Simulation summary

Calculations on the (12-31) face of niobium ruthenium boride (Nb<sub>7</sub>Ru<sub>6</sub>B<sub>8</sub>) [P6/m, no. 175] with DFT-r2SCAN yield an adsorption energy of whole H2O in r2SCAN of -1.03 eV. Calculations on the (0001) surface of h-BN [P63/mmc] with r2SCAN+rVV10 yield an ionization potential of 6.09 eV.